alpha-cristobalite SiO₂ (101) surface, single silanol coverage 4.9 /nm², reaction O-H* + V(NMe2)4 → O-V(NMe2)3* + HNMe2 (first ligand exchange), lateral cell area of 1.63 nm²
functional: r2SCAN+rVV10
product-state bond length of the newly formed V–O bond: 1.86 Å